mBEEF gives CoPd3 (space group C2/m) a magnetic moment of 0.7 Bohr magnetons per atom. In the lab, CoPd3 (phase not stated) shows a saturation moment per atom of 0.85 μB (extrapolated to 0 K and infinite field, magnetic induction).

DFT-PBEsol gives the (11-20) surface of Y3C2 (space group R-3m) (3.6 Å film) an E$_{surf}$ of 1.2 J/m².

hybrid DFT (HSE06) gives Cu$_{3}$Ag$_{5}$Co$_{4}$ (space group P3m1, no. 156) (remark: doubtful) a formation energy from the elements of 0.1 eV per atom.

DFT-PBEsol predicts that Ti$_{Ru}$ (site 2 of 2) in 6H-RuBaO$_{3}$ (on 1 of 6 sublattice sites) has a D(E) averaged from about 0.4 eV below to about 0.4 eV above E$_{F}$ of 0.473 states/eV per atom, a spin polarisation of the electronic states near the Fermi level of -0.71 %, a net spin magnetic moment per cell of 3.515 Bohr magnetons and a largest local spin magnetic moment μ$_{spin}$ of 0.998 Bohr magnetons.

SOGGA predicts that Sn$_{Ti}$ in TiHf$_{5}$N$_{6}$ (space group P$\bar{6}$m2, no. 187) (on 1 of 4 sublattice sites) has a D(E) averaged from about 0.4 eV below to about 0.4 eV above E$_{F}$ of 0.276 states/eV per atom.

N12-SX gives a (010)-oriented TiRb$_{2}$Br$_{4}$I$_{2}$ surface (space group C2/m, no. 12) (film thickness 7.5 Å) a theoretical minimum direct energy gap of 2.478 eV.

DFT-PBEsol gives Pb$_{Al}$ in AlZn$_{2}$NO$_{2}$ (space group Cmc2$_{1}$, no. 36) (on 1 of 6 sublattice sites) (remark: doubtful) a net spin magnetic moment per cell of 0.339 Bohr magnetons and a largest local spin magnetic moment μ$_{spin}$ of 0.065 Bohr magnetons.

r2SCAN+SOC predicts that Mg3Zr2 (space group R-3m) has a D(E) averaged from about 0.4 eV below to about 0.4 eV above E$_{F}$ of 0.712 states/eV per atom.

r2SCAN+SOC predicts that a neutral Rb interstitial in CsRbHgF6 (space group P3m1) (27-atom cell) (remark: doubtful: the average over energy may be far from the value at the Fermi level itself, and can even change the other way) has a D(E) averaged from about 0.4 eV below to about 0.4 eV above E$_{F}$ of 0.560 states/eV per atom.

DFT (r2SCAN) predicts that V$_{Cu}^{0}$ in ZnCuTi$_{6}$ (space group P4/mmm, no. 123) (supercell size: 32 atoms, reference: pure elements) has an E$_{f}$ of 2.8 eV.

DFT (r2SCAN) predicts that SrNi2Si2N (space group I4/mmm) has a unit-cell edge length a of 3.826 angstrom and a c lattice constant of 11.83 angstrom.

hybrid DFT (HSE06) gives the (110) surface of Hf2Zr2TiN5 (space group I4mm) (6.7 Å film) a D(E) averaged from about 0.2 eV below to about 0.2 eV above E$_{F}$ of 0.296 states/eV per atom.

DFT-PBEsol gives the (100) surface of O'3-NaNiO2 (space group C2/m) (5.0 Å film) an E$_{surf}$ of 0.8 J/m².

DFT (r2SCAN) predicts that Sn$_{2}$Pb$_{3}$S$_{2}$Te$_{3}$ (space group Cm, no. 8) (remark: doubtful: it includes the strain energy of another functional's geometry) has a formation energy from the elements of -0.4 eV per atom.

PBEsol+D3(BJ) predicts that Al$_{Se}^{0}$ (site 1 of 4) in Al$_{4}$GaSe$_{7}$ (space group Pmn2$_{1}$, no. 31) (24-atom host supercell) has a D(E) averaged from about 0.4 eV below to about 0.4 eV above E$_{F}$ of 0.136 states/eV per atom.

AM05 predicts that V$_{Ga}^{0}$ in ordered FeGa$_{0.5}$Al$_{0.5}$ (space group Fm$\bar{3}$m, no. 225) (32-atom host supercell) has a D(E) averaged from about 0.4 eV below to about 0.4 eV above E$_{F}$ of 1.043 states/eV per atom, a spin polarisation of the electronic states near the Fermi level of -32.65 % and a largest local spin magnetic moment μ$_{spin}$ of 1.707 Bohr magnetons.

r2SCAN+D3(BJ)-ATM predicts that Sn$_{Cl}^{0}$ in SnRbCl$_{3}$ (space group R$\bar{3}$, no. 148) (supercell size: 30 atoms, reference: pure elements) (remark: doubtful: it includes the strain energy of another functional's geometry) has an E$_{f}$ of 4.6 eV.

DFT (r2SCAN) predicts that Pb substituting for Sn (next to 4 Sn and 2 Te) in Sn3Te (space group P4/mmm) (1 in 24) has a substitution energy E$_{sub}$ of -0.1 eV.

DFT (r2SCAN) gives a (0001)-oriented CoIr surface (space group R$\bar{3}$m, no. 166) (film thickness 8.3 Å) a magnetic moment of 1.4 Bohr magnetons per atom.

HISS predicts that a (010)-oriented ordered In$_{0.2}$Ga$_{0.4}$Al$_{0.4}$P surface (space group Cm, no. 8) (film thickness 3.9 Å) has an electron affinity (EA) of 3.5 eV.

DFT-PBEsol predicts that the (010) surface of PtPdTe2Se2 (space group P21/c) (9.8 Å film) has an electron work function of 4.8 eV.

DFT-PBEsol gives a (11$\bar{2}$0)-oriented PdMg$_{3}$ surface (space group P6$_{3}$/mmc, no. 194) (film thickness 9.2 Å) an E$_{surf}$ of 0.9 J/m².

WC predicts that the (010) surface of Sc5Bi (space group Cmmm) (13.9 Å film) has a D(E) averaged from about 0.2 eV below to about 0.2 eV above E$_{F}$ of 2.095 states/eV per atom.

PBEsol+DMFT gives SnCoCuS$_{4}$ (space group Imma, no. 74) a largest paramagnetic-state d-shell local moment at long times of 0.056 Bohr magnetons and a maximum equal-time d-shell moment of 1.289 Bohr magnetons.

DFT (r2SCAN) gives the (010) surface of VNb2TaO8 (space group Imm2) (6.8 Å film) (remark: not the ground state) an electron work function of 3.9 eV.

MACE-MPA-0+D3(BJ) (machine-learned potential) predicts that Cu3VSeS3 (space group R3m) has a modulus of rigidity (Hill average) of 30.48 GPa, an E$_{VRH}$ of 75.94 GPa, a highest zone-center phonon frequency of the computed cell of 413.3 1/cm, a Cu$_{3}$VSe$_{4}$–Cu$_{3}$VS$_{4}$ mixing energy (P$\bar{4}$3m endmembers as reference) of -3.806 meV per atom, a Hill-averaged Poisson ratio of 0.246 and a polycrystalline longitudinal elastic wave velocity v$_{l}$ of 4.489 km s⁻¹.

HISS predicts that a film, in (001) orientation, of BiNiSe (~9 Å thick, outermost Bi replaced by In) has a theoretical band gap E$_{g}$ of 0.0 eV.

optPBE-vdW gives a (100)-oriented CrMoNb$_{6}$ surface (space group I4/mmm, no. 139) (film thickness 6.8 Å) (remark: doubtful: it includes the strain energy of another functional's geometry) an E$_{surf}$ of 2.4 J/m².

DFT-PBEsol predicts that Ti$_{5}$Sb (space group Cmmm, no. 65) has a formation energy from the elements of -0.3 eV per atom.

DFT (r2SCAN) predicts that Co$_{2}$FeRh$_{6}$Ti$_{3}$ (space group C2/m, no. 12) (remark: not the ground state; doubtful: it relaxed to a cell whose proportions differ from the given one's by over 8%) has a bulk elastic modulus of 215 GPa.

SevenNet-l3i5 (machine-learned potential) gives Mo substituting for Al in V3Al (space group Pm-3n) (1 in 8) a substitution energy E$_{sub}$ of 0.0 eV.

BEEF-vdW gives ordered Sn$_{0.5}$Si$_{1.5}$GeC (space group Fmm2, no. 42) a D(E) averaged from about 0.2 eV below to about 0.2 eV above E$_{F}$ of 0.252 states/eV per atom.